Calculated properties

When a free-standing (001) film of 6 cation layers cut from polar orthorhombic (Pca21) ZrO2 (polar axis c, with 1 × (O replaced by N on the positive face and O replaced by F on the negative face) per 27 Å² cell) is calculated with r²SCAN+rVV10 (remark: the same calculation in HSE06 missed its lab check; the k-mesh can miss a band edge), the bulk-referenced ionization potential of the positively polarized surface is 8.12 eV and the E_vac − E_VBM(bulk) at the negative polar surface is 7.61 eV.

We ran HSE06 on r²SCAN+rVV10 geometries on a Pca2_1 Hf0.5Zr0.5O2 (001) slab in vacuum (4 cation layers) (polar axis ∥ c, alternating Hf/Zr planes, relaxed in-plane cell, as-cut areas, clean, +/− faces from as-cut P) (remark: not checked against measurements; the film left that phase as it relaxed, and what it became depends on the search; the k-mesh can miss a band edge) and found that its ionization potential E_vac − E_VBM at the positively polarized surface is 9.20 eV, its ionization energy of the negative polar surface is 9.20 eV, its P+ surface electron affinity is 3.13 eV, its electron affinity E_vac − EC on the side with negative bound polarization charge is 3.13 eV and its calculated band gap Eg (counting any surface states) is 6.08 eV.

When a free-standing (010) film of 6 cation layers cut from polar orthorhombic (Pca21) HfO2 (polar axis c, with 1 HCl taken up on each face per 26 Å² cell) is calculated with HSE06 on r²SCAN+rVV10 geometries (remark: this method missed its lab check; sensitive to the arrangement of H; the k-mesh can miss a band edge), the ionization energy from the bulk VBM averaged over both surfaces is 9.32 eV.